First-principles data

With r2SCAN meta-GGA, we obtain for half-Heusler ZrRuTe(110) an ionization potential of 3.84 eV.
With r2SCAN meta-GGA, we obtain for hafnium carbodiimide(111̄) in #15 an ionization potential of 6.71 eV.
With r2SCAN meta-GGA, we obtain for Be₂SeS(112̄0) in #156 an ionization potential of 6.25 eV.
Calculations on MgBeGeO₄(010) in #62 with r2SCAN meta-GGA yield an ionization potential of 5.32 eV.
Calculations on InGa₄Sb₅(010) in #44 with r2SCAN meta-GGA yield an ionization potential of 4.72 eV.
With r2SCAN+rVV10, we obtain for the (010) surface of Cu2BeSiTe4 in Pc an ionization potential of 4.89 eV.
Calculations on the (110) surface of V2O5 in P42/m with r2SCAN+U+rVV10 yield an ionization potential of 8.62 eV.
With r2SCAN meta-GGA, we obtain for lutetium orthoaluminate(112̄0) in #185 an ionization potential of 5.92 eV.
With r2SCAN meta-GGA, we obtain for lutetium(III) oxide(111) in #206 an ionization potential of 5.67 eV.
With r2SCAN meta-GGA, we obtain for Si₁₆C₁₅N(010) in #8 an ionization potential of 4.54 eV.
With r2SCAN meta-GGA, we obtain for RbNaGe₂O₅(001) in #4 an ionization potential of 4.45 eV.
With r2SCAN+U, we obtain for the (01-1) surface of pyroxmangite (MnSiO3) in P-1 an ionization potential of 5.84 eV.
Calculations on Tl₂Sn₂S₅(111̄) in #15 with r2SCAN+rVV10 yield an ionization potential of 5.70 eV.
With r2SCAN meta-GGA, we obtain for Rb₂PdGeO₄(111) in #86 an ionization potential of 2.77 eV.
With r2SCAN+rVV10, we obtain for KTlGa₂S₄(001) in #15 an ionization potential of 5.84 eV.
Calculations on the (0001) surface of Sr4O3F2 in R-3m with r2SCAN meta-GGA yield an ionization potential of 6.12 eV.
With r2SCAN meta-GGA, we obtain for a (101)-oriented surface of K₂(NO₂)(NO₃) in #2 an ionization potential of 5.13 eV.
Calculations on the (101) surface of YCuSe2 in Pnma with r2SCAN meta-GGA yield an ionization potential of 5.06 eV.
With r2SCAN meta-GGA, we obtain for Ca₂GaAlO₅(010) in #46 an ionization potential of 6.21 eV.
With r2SCAN+U+rVV10, we obtain for cesium ditungstate(010) in #2 an ionization potential of 4.87 eV.
Calculations on CaAlCrO₄(101) in #62 with r2SCAN meta-GGA yield an ionization potential of 5.69 eV.
Calculations on NaNi₂AlO₆(001) in #12 (ISPIN = 1) with r2SCAN+U+rVV10 yield an ionization potential of 5.04 eV.
Calculations on Na₄ZnWN₄(001) in #23 with r2SCAN meta-GGA yield an ionization potential of 3.31 eV.
With r2SCAN meta-GGA, we obtain for the (012) surface of Be7C2N2 in Pmma an ionization potential of 3.94 eV.
With r2SCAN+rVV10, we obtain for Na₄In₂Te₃(011̄2) in #166 an ionization potential of 3.65 eV.
With r2SCAN meta-GGA, we obtain for ScAl₂BO₆(010) in #62 an ionization potential of 7.32 eV.
With r2SCAN meta-GGA, we obtain for the (001) surface of Zr3O4S2 in I4/mmm an ionization potential of 7.03 eV.
With r2SCAN meta-GGA, we obtain for Ca₂PCl(100) in #227 an ionization potential of 3.94 eV.
Calculations on LaCu₂O₄(111) in #15 with r2SCAN+U+rVV10 yield an ionization potential of 5.09 eV.
With r2SCAN+rVV10, we obtain for Ca₃B₂N₄(211) in #221 an ionization potential of 3.35 eV.
With r2SCAN meta-GGA, we obtain for K₂CuBi(100) in #63 an ionization potential of 1.88 eV.
With r2SCAN+rVV10, we obtain for uranyl sulphate(100) in #2 an ionization potential of 8.66 eV.